DFT results

Mo₂Ga₂C in #194, vanadium replacing Mo, 6.25% V / r²SCAN / lattice parameter a: 3.036 angstrom / unit-cell edge length c: 17.98 angstrom / mean distance between the dopant and its 3 nearest neighbours: 2.030 angstrom / volume change per atom: -0.748 %
ScCuIn in #194, point defect Nb_Sc, 1 in 12 / LDA / DOS near EF (about ±0.4 eV): 0.654 states/eV per atom